Calculated properties

According to MACE-MPA-0 (machine-learned potential), tetragonal MoRhAl2 (P4/mmm, tetragonal) (remark: without LO-TO splitting) has a highest-frequency Γ mode without LO–TO splitting of 275 cm^-1.

According to PBEsol, ZrSiC2 (R3m) (remark: without LO-TO splitting) has a highest-frequency Γ mode without LO–TO splitting of 891 cm^-1.